DFT results

Ti replacing Si at the N-terminated wurtzite AlN(000-1)/C54 TiSi2(001) coincidence interface, one antisite atom per 0.79 nm², matched at 4:9 surface cells, rotated by 0.1°, AlN strained by 2.5% and 1.9%, with a the shortest axis and c the longest | GGA-PBEsol (remark: the same calculation in r2SCAN missed its lab check; an idealized interface, with no sites tried inside the AlN; the conductor would break within itself first; the fracture surfaces are metastable) | Rice-Wang change in the work of separation per antisite atom (negative if embrittling) (antisite atom on the TiSi2 fracture surface) 0.41 eV